Simulation summary

rhombohedral SrMgAuGa intermetallic (R3m, rhombohedral) / DFT (r2SCAN) (remark: doubtful) / mean carrier speed at the Fermi energy: 5.206 10⁵ m/s
ScInAl2N4 (C2/m) / DFT (PBEsol) / lowest optical phonon frequency at Γ (imaginary shown as negative): 163.6 cm-1 / mean clamped-ion dielectric constant: 7.506 / n_avg (long-wavelength limit, mean over directions): 2.740